DFT (r2SCAN) run on cation-anion co-doped m-ZrO2 (P21/c), Sc on 3.12% of cation sites, Cl on 1.56% of anion sites, stress-free, one quasi-random Zr31ScO63Cl cell (remark: not checked against measurements) finished: total energy relative to the ferroelectric orthorhombic phase (Pca21) = -48.0 meV per formula unit
PBE0-D3(BJ)/SMD//B3LYP-D4 run on the aqueous cleavage of the Ge-Ge bond of GeH(GeH3)2-GeH3 (a cluster model of germanium) by HF with H3O⁺, 3 further explicit waters, etchant at 1 mol/L, its parts already together, dissociative path (remark: this method missed its lab check; ωB97M-V's barriers for Ge and SiGe are far above those from measured etch rates) finished: maximum Gibbs energy rise from the reactants or any minimum to a later transition state at 25 °C = 170.5 kJ mol⁻¹, log10 of the per-bond transition state theory rate in s⁻¹ at 25 °C with 1 M preformed etchant complex = -17.1
r2SCAN on r2SCAN+rVV10 geometries run on bare Mo(110), adsorbed product of the step CCTBA → CO* + C11H10Co2O5* (CCTBA dissociates at its Co-C bond), coverage 0.89 per nm² (remark: the product may have lower forms) finished: surface work function in the presence of the adsorbate = 4.48 eV
rev-vdW-DF2 run on SiH2I2 adsorbed on Si-terminated CoSi2(111) precovered with 2.7 Me-amd per nm², 1.49 nm² cell, Me-amd: N,N'-dimethylacetamidinate (remark: the layer has a lower arrangement that the search missed) finished: q_Bader(ads) = -0.19 e, work function shift upon adsorption = 0.64 eV, wavenumber of the stiffest harmonic adsorbate mode = 2126 1/cm
r2SCAN+rVV10 run on bare Ir(111) surface, band of the rock of CH3 bonded to N (the 3rd highest in wavenumber of 3 such; 5 modes per cell) at the reacting site after the step Ti(NMe2)4 → Ti(NMe2)3* + NMe2*, 1.0 nm² cell (remark: such values missed their lab check in r2SCAN+rVV10; the product may have lower forms) finished: intensity-weighted average harmonic wavenumber = 1071 1/cm, ω_harm (D in place of H) = 822 1/cm
hybrid DFT (HSE06) run on hexagonal La2O3 (P-3m1), H interstitial defect paired with Al replacing La (H_i–Al_La), charge 0, spin 1/2, about C1 symmetry, nucleus: La with 7 O at 2.33 to 2.75 Å, 3.86 Å from the atom with the most spin (remark: this charge is never the stable one; the cell is far too small for this state) finished: integrated spin magnetization in the atom's Voronoi volume = 0.005 electrons, Nd↑ − Nd↓ in the atom's PAW sphere = 0.003 electrons, f-orbital spin population in the atom's PAW sphere = 0.002 electrons
r2SCAN on r2SCAN+rVV10 geometries run on clean NiSi(010) (Pnma setting, b the shortest axis), F atom (bonded to S, and to Ni of the surface) of intact adsorbed SF4, coverage 0.89 per nm² (remark: the thin slab distorts; the surface is metastable, as it has a lower form; at best metastable, as a reacted form is lower) finished: net Bader charge of the fluorine atom in the ground state = -0.64 e, final-state partial charge on F from Bader analysis, including the charge of the core hole = -0.02 e, screening electrons gained by the adsorbate with the core hole (Bader count, which overstates charge transfer) = 0.49
HSE06 ΔSCF on r2SCAN+rVV10 geometries run on α-Al2O3 (0001) (hydroxylated, bridging OH: 15.3 nm⁻²), C atom (in C4H13AlN; bonded to 3 H and C) of the adsorbed product of the step O-H* + AlH3(NEtMe2) → O-AlH2(NEtMe2)* + H2, coverage 0.73 per nm² (remark: its lab check passed, but had no case like this; the product may have lower forms) finished: C 1s core-level binding energy (CLBE, from the surface's pre-adsorption vacuum level, aligned to one measured peak) = 289.48 eV
r2SCAN on HSE06 geometries run on monoclinic ZrO2 (P21/c), Mn on Zr's site, charge 0, spin 3/2, about C1 symmetry finished: total spin population on the Mn atoms = 2.93 electrons, total spin population on the O atoms = 0.04 electrons, total spin population on the Zr atoms = 0.03 electrons
hybrid DFT (HSE06) run on interstitial O near the Si(111)/SiO2 interface, 6.2 Å into the amorphous SiO2 from interface 1, bonded to 2 Si at charge 0, bonded to 2 Si at charge -2 (remark: one site in one model; the defect moves or rebonds away from this site) finished: total spin moment in charge state 0 = 0.00 μB, O–Si bond length, the shortest bond of the O atom, in charge state 0 = 1.592 Å, q_IAO(O), charge state 0 = -0.92 e
r2SCAN on r2SCAN+rVV10 geometries run on pristine Pt(111), Cl atom (bonded to 3 Pt of the surface) of reacted HCl (split into Cl (on Pt) and H (on Pt)), coverage 0.94 per nm² (remark: other products may be lower) finished: net Bader charge of the chlorine atom in the ground state = -0.30 e, final-state partial charge on Cl from Bader analysis, including the charge of the core hole = 0.03 e, screening electrons gained by the adsorbate with the core hole (Bader count, which overstates charge transfer) = 0.66
DFT (r2SCAN) run on cubic Y2O3 (Ia-3), interstitial Co (remark: a lower state may be missing) finished: m_loc(Co), q = +4, PAW-sphere projection = 1.01 μB, m_loc(Co), q = +2, PAW-sphere projection = 2.50 μB, m_loc(Co), q = +1, PAW-sphere projection = 1.90 μB, m_loc(Co), q = -2, PAW-sphere projection = -0.09 μB
PBEsol on HSE06 geometries run on SiO2 on the polar faces of 4H-SiC, interstitial C (charge -2; 6.6 Å into the 4H-SiC from the interface at the Si face (0001) of 4H-SiC; nearest its centre are C at 0.0 Å, C at 1.5 Å and Si at 1.8 Å) in a stack (remark: atoms' shifts narrowly missed their lab check; one small model of the interface) finished: initial-state Si 2p XPS shift produced by the defect at a single atomic site 3.0 Å from its center = -1.11 eV, initial-state C 1s core-electron binding energy shift (ΔCEBE) induced by the defect on one atom lying 3.1 Å from its centre, the 3rd of 3 classes at that radius from highest to lowest value = -0.68 eV, defect-induced initial-state C 1s binding-energy shift for one atom 3.1 Å from the defect center (2nd highest value among 3 site types at that distance) = -0.61 eV, initial-state C 1s binding-energy shift caused by the defect (mean over 2 atoms 3.1 Å from the defect's centre, the highest in value of 3 sorts there) = -0.52 eV, defect-induced Si 2p XPS binding energy shift in the initial-state approximation, averaged over 2 atoms located 3.1 Å from the center of the defect = -0.57 eV, initial-state C 1s XPS shift produced by the defect at a single atomic site 3.2 Å from its center = -1.02 eV
RPBE//rev-vdW-DF2 run on reaction Pt(CH2CHCH2)2* → Pt(CH2CHCH2)* + CH2CHCH2* on Si-terminated PtSi(011) (axes b < a < c) precovered with 5.7 Cl per nm², 1.58 nm² cell (remark: the saddle is mainly another motion than the bond's breaking; the reactant is unbound in this method, so this means little) finished: activation energy (Ea) relative to the adsorbed reactant state = 0.11 eV
HSE06 + one-dimensional multiphonon theory run on InGaZnO4 (P2/m), H interstitial defect paired with N replacing O (H_i–N_O), with its cations ordered, on the O site with 2 Ga + 2 Zn neighbours at a mean 2.03 Å, net spin 1 μB at charge +1 and 0 μB at charge 0, in a metastable form at charge 0 (remark: one charge is never the lowest (negative U); the pair isn't bound at some charges; near or past the s-wave limit, so it only shows fast capture; depends on where the coupling is taken; such values missed their lab check badly, and real capture can be far faster) finished: direct multiphonon-emission cross section for valence-band hole capture at room temperature, q = 0 = 1.8e-14 cm², direct multiphonon-emission cross section for valence-band hole capture at 150 K, q = 0 = 1.9e-14 cm², direct multiphonon-emission cross section for valence-band hole capture at 450 K, q = 0 = 1.8e-14 cm², hole trapping coefficient at room temperature via direct multiphonon emission, trap charge state 0 prior to capture = 1.5e-07 cm³/s, Ea of the hole-capture cross-section σp(T) around 300 K (initial charge state q = 0) = 0.00 eV
LAK on r2SCAN geometries run on non-crystalline Ga-Zn oxide of metal composition Ga:Zn = 2:1, O atom (bonded to 2 Ga and 1 Zn; to 2 Ga and 2 Zn without the defect; 2.88 Å from the defect) at an O vacancy holding one H (charge -1; as H on metal; the missing O was bonded to 2 Ga and 1 Zn; nearest metals Ga at 1.4 Å, Zn at 1.8 Å, Ga at 2.2 Å, Ga at 3.1 Å and Ga at 3.2 Å) (remark: such values missed their lab check; a learned potential made the glass; metals trap two of the electrons) finished: ¹⁷O quadrupolar coupling constant C_Q = -4.83 MHz
optB88-vdW//rev-vdW-DF2 run on decomposition of SiH3N(CH3)2* to SiH2N(CH3)2* + H* over silicon-terminated tetragonal WSi2(112) with preadsorbed tungsten (18.5 atoms/nm²), 1.24 nm² cell (remark: the same calculation in rev-vdW-DF2 missed its lab check on clean surfaces' barriers; the saddle has no imaginary mode on a rigid slab; the layer is metastable) finished: ETS relative to the gas-phase reactant = -3.64 eV
LC-ωPBE-D3(BJ)/SMD//B3LYP-D4 run on Si-C bond breaking by H3PO4 in the water-solvated Si(OH)F2-CH3 cluster model of a low-permittivity organosilicate, 3 further explicit waters, etchant at 1 mol/L, associative path (remark: this method missed its lab check) finished: ΔGRC relative to isolated reactants (T = 25 °C) = 20.2 kJ mol⁻¹, Gibbs free energy change at 25 °C from the separated reactants to transition state 1 (Si-O bond-forming step) = 48.1 kJ mol⁻¹, ΔG(INT) vs. separated reactants (adduct, 25 °C) = 39.6 kJ mol⁻¹, Gibbs free energy of TS2 (Si–C bond cleavage with 2 H transfers) relative to the separated reactants at 25 °C = 164.3 kJ mol⁻¹, free energy of the product complex with respect to the isolated reactants at 25 °C = -43.9 kJ mol⁻¹
r2SCAN ΔSCF on r2SCAN+rVV10 geometries run on OH-terminated α-quartz SiO2(0001) with 9.7 OH nm⁻² as geminal silanols, S atom (bonded to O of the surface; accepting an H bond from O) of adsorbed atomic S, coverage 0.70 per nm² (remark: not checked against measurements; at best metastable, as a reacted form is lower) finished: EB(S 2p3/2) − EB(S 2p3/2 of S bonded to 2 H in gas-phase H2S) = -2.16 eV, initial-state S 2p3/2 chemical shift referenced to S bonded to 2 H atoms in the free H2S molecule = -0.49 eV, S 2p3/2 core-level shift minus its initial-state part, relative to S bonded to 2 H in gas-phase H2S = -1.67 eV
r2SCAN+rVV10 run on pristine (001) facet of m-HfO2, O atom (bonded to C, and to Hf of the surface) of intact adsorbed HCOOH, coverage 0.95 per nm² (remark: the surface is metastable, as it has a lower form; at best metastable, as a reacted form is lower; a bond of the surface opens) finished: r(O-C) = 1.34 Å, length of the O-Hf bond to the substrate = 1.99 Å, z coordinate relative to the highest non-hydrogen atom of the slab without adsorbate = 0.5 Å
HSE06-D3(BJ)//r2SCAN+rVV10 run on bare InP(110), etch step SF6(g) → 2 F (each on 1 In) + SF4 (near the surface, with no covalent bond to it) (SF6 breaking its S-F bond), 1.47 nm² cell (remark: not checked against measurements; its electronic state is in doubt) finished: reaction energy ΔEr from the isolated reactants to the product = -0.56 eV
optB86b-vdW on r2SCAN geometries run on VN (P-6m2), Bi migration by the vacancy mechanism, on N's site, paired with a vacancy of N (remark: the same calculation in r2SCAN missed its lab check; a structure wasn't relaxed in its final electronic state; an upper bound) finished: activation energy of diffusion at a fixed vacancy concentration = 3.26 eV
optB88-vdW//rev-vdW-DF2 run on CH3NH2(a) → CH2NH2(a) + H(a) on the Al-terminated (10-11) face of Ni2Al3 (remark: not checked against measurements) finished: reaction energy at infinite separation of the adsorbed species = -0.54 eV
r2SCAN+rVV10 run on an N vacancy with added H near the interface of h-BN on monolayer MoS2, 1.8 Å into the h-BN from interface 1 (remark: one site in one model; a metastable level in HSE06; includes a wider rearrangement of the stack; its depth differs with its charge; the same calculation in HSE06 missed its lab check) finished: Et − EV (+2/+1, ML MoS2) = 1.02 eV, Et − EV (+1/0, ML MoS2) = 0.37 eV